DFT results

With PET-OMat corrected by r²SCAN, we obtain for cubic HfVF6 in Fm-3m, #225 a max(α_a, α_b, α_c) − min(α_a, α_b, α_c) for 300–800 K (MD, DFT-corrected potential) of 0.0 ppm/K.